Computed values

palladium gold tin antimonide (PdAuSn₆Sb₂), thin film exposing the (100) face, roughly 12 angstroms thick, using the ordered phase's crystallographic axes, outermost tin atoms replaced by bismuth by DFT-LDA -> DOS near E_F (about ±0.2 eV) 0.504 states/eV per atom
VCl2I (Cmcm) by rVV10 -> DOS near E_F (about ±0.4 eV) 0.605 states/eV per atom, spin polarisation near the Fermi level 90.85 %, maximum local spin moment 1.822 μ_B
ordered Al₁.₅Ga₀.₅SeSTe (#1) by HSE12 (remark: doubtful: it includes the strain energy of another functional's geometry) -> mixing energy relative to Ga₂SeSTe and Al₂SeSTe in the Cc structure 3.620 meV per atom
Pd-Ag-Zn compound Pd₂AgZn₆ (#189) by DFT (PBEsol) -> bulk modulus 125 GPa
V8Mo4Cr (C2/m), (001) surface, 9.1 Å film by r2SCAN+rVV10 -> γ_surf 3.50 J/m2
La-Cu compound La₃Cu (#123), Y atom occupying a La lattice site (Y_La) (12-fold site), on 1 of 24 sublattice sites by DFT (PBEsol) (remark: doubtful: the pseudopotential, basis or grid may have caused an error) -> mean dopant–neighbour distance over the 12 closest atoms 3.635 angstrom, relative variation of the volume per atom 0.365 %
scandium indium oxide (ScInO₃) (#148), Cl atom occupying an O lattice site (Cl_O), x_Cl = 16.7% by r2SCAN meta-GGA -> lattice constant a 5.662 angstrom, unit cell dimension c 17.29 angstrom, mean dopant–neighbour distance over the 4 closest atoms 2.868 angstrom, relative variation of the volume per atom 19.86 %
CaScSb (I4/mmm) by SevenNet-0 (machine-learned potential) -> enthalpy of formation -0.89 eV per atom
Mg-La-Sn compound MgLaSn (#194), neutral vacancy on the Mg sublattice (V_Mg), vs. pure elements, 36 atoms/cell by r2SCAN+D3(BJ) -> formation energy 0.46 eV
Au (#166), (0001)-oriented surface, 4.8 Å slab by r2SCAN+SOC -> DOS near E_F (about ±0.2 eV) 0.312 states/eV per atom
Cs₂LiCoC₆N₆ (#225), neutral C interstitial (Cᵢ), 32-atom host supercell by DFT-LDA -> total spin moment m_s of the cell 2 μ_B, maximum local spin moment 1.585 μ_B
In2GaAlAs4 (R3m), Si substituting for Al, 1 in 4 by DFT-LDA -> calculated energy separation between the highest filled and lowest empty states 0.000 eV
scandium titanium silicide (ScTiSi) (#129), (001)-oriented surface, 14.3 Å slab by r2SCAN+rVV10 (remark: doubtful: it includes the strain energy of another functional's geometry) -> γ_surf 1.22 J/m2
magnesium copper indium sulfide (Mg₂CuInS₄) (#121), (100)-oriented surface, 8.4 Å slab by r2SCAN meta-GGA -> γ_surf 1.24 J/m2
Sr-Au-Cu compound SrAu₂Cu (#166), (101̄0)-oriented surface, 7.7 Å slab by DFT (PBEsol) -> WF 3.60 eV
lanthanum platinum aluminum silicide (La₂PtAl₆Si₄) (#166) by r2SCAN meta-GGA -> lattice constant a 4.192 angstrom, unit cell dimension c 53.15 angstrom, D_calc 4.602 g/cm³, mean distance to the closest neighbouring atom 2.614 angstrom, closest atom–atom distance 2.512 angstrom
Sc2S3 (Fddd), Sn substituting for Sc (site 2 of 2), 1 in 16 by r2SCAN meta-GGA -> energy of substitution 5.05 eV
Ta-Mo compound Ta₃Mo, thin film exposing the (001) face, t_film ≈ 11 Å, surface ∥ parent {332}_cubic, outermost Ta → Nb by HSE06 hybrid DFT -> calculated band gap 0.00 eV
Yb-Ga-Al compound YbGa₂Al₂ (#139), (100)-oriented surface, 6.2 Å slab by rVV10 (remark: doubtful) -> DOS near E_F (about ±0.2 eV) 0.525 states/eV per atom
Ba2Ag2AsSb (P-6m2), (11-20) surface, 9.4 Å film by HISS -> calculated E_g (direct) 1.205 eV
Ni-Al compound Ni₄Al (#87), (001)-oriented surface, 3.5 Å slab by EAM (force field) -> γ_surf 2.16 J/m2
orthorhombic LaYO₃ (#62) by r2SCAN meta-GGA (remark: doubtful: it includes the strain energy of another functional's geometry) -> enthalpy of formation -3.83 eV per atom
ordered In₀.₂Ga₀.₂Al₀.₆Sb (#44), (010)-oriented surface, 4.4 Å slab by HSE06 hybrid DFT -> conduction band minimum below the vacuum level 3.67 eV
TiIrGe (Pnma), neutral Ti vacancy, 24-atom cell by HSE06 hybrid DFT -> DOS near E_F (about ±0.4 eV) 0.360 states/eV per atom
Ti-Ag-Al compound TiAg₂Al₉ (#123), Mg atom occupying an Ag lattice site (Mg_Ag), on 1 of 8 sublattice sites by SOGGA11 -> energy of substitution -0.36 eV
Pt-Ni-Cu compound PtNi₂Cu₅ (#139), (100)-oriented surface, 9.0 Å slab by HSE06 hybrid DFT -> WF 4.85 eV
Cs₂SnCl₄Br₂ (#139) by DD-r2SCANH (remark: doubtful) -> calculated width of the largest electronic gap close to E_F 4.973 eV
scandium aluminum tungsten oxide (Sc₃Al₃WO₁₂) (#146), neutral O interstitial (Oᵢ), vs. pure elements, 38 atoms/cell by r2SCAN meta-GGA -> formation energy 2.51 eV
ordered In₀.₄Al₀.₆P₀.₂Sb₀.₈ (#44), neutral vacancy on the Al sublattice (V_Al) (site 2 of 3), 50-atom host supercell by HSE06 hybrid DFT -> calculated width of the largest electronic gap close to E_F 0.771 eV, maximum local spin moment 0.050 μ_B
Ag2Cu (P3m1), Cd substituting for Ag (site 3 of 6), 1 in 24 by r2SCAN+SOC -> DOS near E_F (about ±0.4 eV) 0.263 states/eV per atom
ZrTeS₄ (#12), two-dimensional crystal, 3 layers thick by GLLB-SC -> hole effective mass m_h* harmonically averaged over directions 0.321 mₑ
yttrium indium oxide (YInO₃) (#62), (001)-oriented surface, 5.5 Å slab by r2SCAN meta-GGA -> conduction band minimum below the vacuum level 3.65 eV